First-principles data

Q: What does HISS give for an O vacancy with 2 added H near the interface of Al2O3 on As-terminated In0.5Ga0.5As(001) (located 1.0 Å into the amorphous Al2O3 film from interface 1, the upper As-terminated (001) In0.5Ga0.5As surface) (remark: one site in one model; includes a wider rearrangement of the stack; not checked against measurements)?
A: The E_pass (vs. H2 molecules, EF at In0.5Ga0.5As midgap, exothermic if negative) is 0.04 eV.

Task: estimate the HISS result for a Ga vacancy with added 2 H near the interface of amorphous Al2O3 on amorphous InGaZnO4 (2.2 Å into the amorphous InGaZnO4 from interface 1) (remark: one site in one model; includes a wider rearrangement of the stack; not checked against measurements).
Answer: defect passivation energy, H2 molecule reference, mid-gap Fermi level of amorphous InGaZnO4 (negative = energy released) -4.25 eV